Computed values

## La3RhIn4 (Im-3m, cubic)
LDA+SOC results
remark: doubtful: it includes the strain energy of another functional's geometry
E_mix (ref. RhIn and LaIn, both Pm-3m): 316.5 meV atom⁻¹